First-principles data

Ca2RhZn3 (space group P63/mmc), (10-10) facet, 4.6 Å thick film; DFT-r2SCAN; work function φ: 2.51 eV
Mg3PdIn, (001) film, about 9 Å thick (on the ordered crystal's own axes); DFT-r2SCAN; work function φ: 4.06 eV
Sr2In (space group P31m), point defect Ag(In) (6-fold site), on 1 of 9 sublattice sites; vdW-DF2 (remark: doubtful: it includes the strain energy of another functional's geometry); substitutional energy: 0.21 eV
Ti5Ni4P4 (space group P-1), point defect Pt(Ni), on 1 of 8 sublattice sites; r2SCAN+rVV10; substitutional energy: 0.30 eV
ordered Hf0.5Ti0.5MoWO9 (space group I4mm); DFT-HSE06 (remark: doubtful: the cells may be in different spin or electronic states, so their differences needn't come from the stated change); near-Fermi-level density of states (DOS, window half-width ≈ 0.4 eV): 0.101 states/eV per atom; largest local spin magnetic moment μ_spin: 1.596 Bohr magnetons
ordered Cd0.6Hg0.4Se (space group Cm), point defect In(Cd) (site 2 of 2), on 1 of 9 sublattice sites; r2SCAN+SOC (remark: doubtful: it includes the strain energy of another functional's geometry); substitutional energy: 0.50 eV
PtGaSi (space group P4/nmm), point defect Ga(Si)×, vs. pure elements, 24 atoms/cell; AM05 (remark: doubtful: it includes the strain energy of another functional's geometry); formation enthalpy: 0.05 eV
V5Rh4Pd (space group P4/mmm), point defect Ni(Rh) (site 1 of 2), with 25% nickel; DFT-HSE06; near-Fermi-level density of states (DOS, window half-width ≈ 0.4 eV): 0.766 states/eV per atom
TiMo3Te8 (space group Cm), point defect I(Te) (site 1 of 4), on 1 of 16 sublattice sites; mBEEF (remark: doubtful: it includes the strain energy of another functional's geometry); substitutional energy: -0.29 eV
HfVO4 (space group Pmmm), (001) facet, 10.0 Å thick film; DFT-PBEsol; E_surf: 0.63 J/m²
In2Ga3AlAs6 (space group P-4m2), point defect Cd(Ga) (site 2 of 2), on 1 of 6 sublattice sites; DFT-HSE06; calculated largest energy gap near the Fermi level: 0.782 eV; calculated gap between the highest occupied and lowest unoccupied levels: 0.000 eV
Sc3InC (space group R-3m), point defect Tl(In), on 1 of 7 sublattice sites; r2SCAN-L (remark: doubtful: the average over energy may be far from the value at the Fermi level itself, and can even change the other way); near-Fermi-level density of states (DOS, window half-width ≈ 0.4 eV): 0.249 states/eV per atom
Ga2Sn2Bi (space group I4/mmm); PET-OMat-S (machine-learned potential); elastic stiffness c11: 44.10 GPa; elastic stiffness c12: 48.59 GPa; elastic stiffness c13: 33.68 GPa; elastic stiffness c33: 60.90 GPa; elastic stiffness c44: 2.92 GPa
Hf2InTe4 (space group P2/m), point defect Nb(Hf) (site 1 of 2), on 1 of 8 sublattice sites; DFT-PBEsol; near-Fermi-level density of states (DOS, window half-width ≈ 0.4 eV): 0.396 states/eV per atom
1T-TiTe2; HSE06+D3(BJ); near-Fermi-level density of states (DOS, window half-width ≈ 0.4 eV): 0.316 states/eV per atom
PtS2O8 (space group C2/m); rVV10; calculated largest energy gap near the Fermi level: 1.655 eV; calculated gap between the highest occupied and lowest unoccupied levels: 1.655 eV
Sc3O (space group R-3c); MACE-MPA-0 (machine-learned potential); heat of formation: -1.53 eV atom⁻¹
Sr2FeAs2O6 (space group C2/m), neutral Sr vacancy, 33-atom cell; HISS; net magnetic moment of the simulation cell (spin only): 14 Bohr magnetons; largest local spin magnetic moment μ_spin: 4.234 Bohr magnetons
MnNiZn6 (space group P4/mmm); DFT-PBEsol; volume: 12.7 Å3/atom
SrHOCl (space group P63mc), (11-20) facet, 4.1 Å thick film; DFT-HSE06; calculated band gap: 5.71 eV
Ga2Al2BAs5 (space group R3m), point defect Ge(Al) (site 2 of 2), on 1 of 8 sublattice sites; DFT-HSE06; calculated largest energy gap near the Fermi level: 0.733 eV; calculated gap between the highest occupied and lowest unoccupied levels: 0.000 eV
Mn2Rh6B (space group Fm-3m), neutral B interstitial, 36-atom cell, from the pure elements; SevenNet-l3i5 (machine-learned potential); formation enthalpy: -0.26 eV
Y2Co3Ge (space group P63/mmc), (10-10) facet, 9.0 Å thick film; HSE12s; calculated band gap: 0.00 eV
W2Cr2CN3 (space group P-6m2); DFT-HSE06; near-Fermi-level density of states (DOS, window half-width ≈ 0.4 eV): 0.427 states/eV per atom
TaW3N4 (space group C2); MACE-MPA-0 (machine-learned potential); heat of formation: -0.37 eV atom⁻¹
ordered Mg0.25Zn0.75O (space group P21/m); MACE-MPA-0+D3(BJ) (machine-learned potential); volume: 9.8 Å3/atom
Ag6Cu (space group I4/mmm), neutral Cu-on-Ag antisite (site 2 of 3), 35-atom cell; DFT (LDA); near-Fermi-level density of states (DOS, window half-width ≈ 0.4 eV): 0.276 states/eV per atom
La4Zn3Si5 (space group P-6m2); DFT-r2SCAN; a: 4.192 angstrom; lattice constant c: 17.54 angstrom
Pd2AuZn6 (space group P-62m); PET-OMAD-S (machine-learned potential); bulk modulus B: 119 GPa
Sr8RhAu2 (space group C2/m), (110) surface, 7.6 Å film; BEEF-vdW; work function φ: 2.78 eV
MgPt7 (space group Fm-3m), point defect Ag(Pt) (next to 12 Pt), on 1 of 28 sublattice sites; DFT-PBEsol; substitutional energy: 0.60 eV
KCuTe, (11-20) film, about 11 Å thick (on the ordered crystal's own axes), with Na for the outermost K; DFT (LDA); ionisation energy: 4.64 eV